compound  system  theory  remark  on-site force constant of Al (softest direction) [eV/Å²]  on-site force constant of Al (intermediate direction) [eV/Å²]  on-site force constant of Al (stiffest direction) [eV/Å²]
rutile tin(IV) oxide  aluminum on the tin site, neutral, 1 unpaired electron  PBEsol  sensitive to a small gap between the defect's levels  8.6  10.3  14.9